Simulation summary

- (001) silicon with a nitrided SiO₂ dielectric, Si atom (bonded to 3 O at 1.61 to 1.62 Å and 1 N at 1.73 Å; 2.1 Å from the defect's centre; 1.7 Å into the amorphous SiO2 from the interface) at an N dangling bond (backed by two Si) with added F (charge 0; 2.1 Å into the amorphous SiO2 from the interface) in a stack: PBEsol ΔSCF on HSE06 geometries (remark: atoms' shifts narrowly missed their lab check; one small model of the interface; the frozen core made Si's shifts 12% too large in test molecules) ΔBE (Si 2p, same atom, with defect minus without) 0.17 eV, contribution of initial-state effects to the silicon 2p XPS shift compared with the same atom without the defect 0.21 eV, final-state relaxation contribution to the Si 2p BE shift vs. the same atom with no defect -0.04 eV
- SiO₂ on polar 4H-SiC surfaces, Si atom (bonded to 4 C at 1.81 to 1.90 Å; bonded to the added C; 5.8 Å into the 4H-SiC from the interface at the Si face (0001) of 4H-SiC) at interstitial C (charge -2; 6.6 Å into the 4H-SiC from the interface at the Si face (0001) of 4H-SiC) in a stack: PBEsol ΔSCF on HSE06 geometries (remark: atoms' shifts narrowly missed their lab check; one small model of the interface; the frozen core made Si's shifts 12% too large in test molecules) ΔBE (Si 2p, same atom, with defect minus without) -1.00 eV, contribution of initial-state effects to the silicon 2p XPS shift compared with the same atom without the defect -0.94 eV, final-state relaxation contribution to the Si 2p BE shift vs. the same atom with no defect -0.06 eV